First-principles data

* fcc iridium, under +4.5% shear between [110] and [001]: SCAN electronic DOS in a window of about ±0.2 eV centered on the Fermi energy 0.782 states/eV per atom, average band velocity magnitude at E_F 8.811 10⁵ m/s, E(ε) − E(0) 26.90 meV/atom, stress in shear 14.07 GPa